Crystal  Case  Method  Remark  E$_{TS}$ relative to the gas-phase reactant [eV]
the reaction CH3OH* → CH2OH* + H* on Ru(0001) precovered with 1.9 (MeCp) per nm²  1.59 nm² cell  RPBE//rev-vdW-DF2  any barrier to entering the layer is left out  0.95